crystal, symmetry, theory, remark, formation energy referenced to the Pm-3n phases of W₃Re and Mo₃Re [meV per atom]
MoW2Re, Ama2, rSCAN, doubtful: it includes the strain energy of another functional's geometry, -5.025